First-principles data

| Crystal | Case | Theory | Remark | Smallest-magnitude principal value of the ⁷⁷Se hyperfine tensor [MHz] | ⁷⁷Se A-tensor principal component (middle by magnitude) [MHz] | Selenium-77 hyperfine interaction tensor eigenvalue with the largest absolute value [MHz] |
|---|---|---|---|---|---|---|
| Si | Se_Si–Te_Si complex, charge +1, spin 1/2, about C3v symmetry, nucleus: Se with 3 Si at 2.41 to 2.42 Å, part of the defect, 2.41 Å from the atom with the most spin | HSE06 | probably depends on the cell's size; sensitive to the k-mesh; the isotropic part lacks core polarization; in a test radical the isotropic part was over 25% off the all-electron value | 860 | 860 | 911 |
| m-HfO2 | point defect Se_O, charge -1, spin 1/2, on the O site with 3 Hf at a mean 2.08 Å, about C1 symmetry, nucleus: Se with 4 Hf at 2.45 to 2.96 Å and 3 O at 2.66 to 2.78 Å, part of the defect, 2.47 Å from the atom with the most spin | HSE06 | the isotropic part lacks core polarization; in a test radical the isotropic part was over 25% off the all-electron value | -19.7 | -21.1 | -25.6 |